DFT results

compound; case; functional; remark; Ta 4f7/2 relative binding energy (substrate line set to zero) [eV]
clean cubic TaN(100) in a distorted geometry; "surface Ta atom (bonded to 5 N, and to Cl and Mo of the adsorbate; 0.5 Å below the adsorbate-free surface's top heavy atom; one of 2 alike) beside reacted MoOCl4 (split into Cl4Mo (on N and Ta) and O (on Ta)), at a coverage of 0.65/nm²"; RPBE ΔSCF on r²SCAN+rVV10 geometries; "its lab check passed, but had no case like this; the thin slab distorts; the surface is metastable, as it has a lower form; the slab is probably too thin, so it may be 0.4 eV off; other products may be lower"; 0.02